Computed values

formula; space group; case; method; remark; relaxation volume in charge state 0 [Å³]; dE_f/dε for biaxial strain in the (001) plane, tension positive, q = 0 [meV/%]; dE_f/dε for uniaxial stress ∥ [110] (ε > 0 in tension, q = 0, min. over orientations) [meV/%]; maximum ∂E_form/∂ε over orientations, uniaxial tension along [110] with lateral relaxation, charge state 0 [meV/%]
3C-SiC; F-43m; B on Si's site next to N on C's site, in its lowest form at each charge; HSE06; not checked against measurements; -7.1; 137; 27; 119